formula	symmetry	method	remark	result
Y2Co5P2	P4/mmm	PBEsol+SOC	-	largest local magnetic moment (spin contribution) 0.483 Bohr magnetons; max. abs. orbital moment on a single atom 0.042 Bohr magnetons
gamma′-MoU<sub>2</sub>	-	r2SCAN	-	mean density of states in a window of roughly ±0.2 eV centred on E<sub>F</sub> 2.136 states/eV per atom; avg. Fermi velocity v<sub>F</sub> 2.313 10⁵ m/s
Au<sub>3</sub>BaGa	I4mm, tetragonal	MACE-MPA-0 (machine-learned potential)	-	incompressibility 56 GPa
Au<sub>3</sub>Ti<sub>4</sub>	I4/mmm, tetragonal	r2SCAN	-	enthalpy of formation -0.42 eV per atom
Pd2Pt2Al	I4/mmm	PET-OMat-S (machine-learned potential)	without LO-TO splitting	ω<sub>max</sub>(Γ) 329 cm^-1
Ag<sub>3</sub>F<sub>7</sub>Sn	R3m, rhombohedral	PBEsol	-	volume 13.7 Å^3/atom
As<sub>3</sub>Ge<sub>2</sub>Hg<sub>2</sub>P	P1, triclinic	SevenNet-l3i5 (machine-learned potential)	-	incompressibility 59 GPa
GaIn<sub>7</sub>Se<sub>5</sub>Te<sub>3</sub>	P3m1, trigonal	rev-vdW-DF2	-	enthalpy of formation -0.39 eV per atom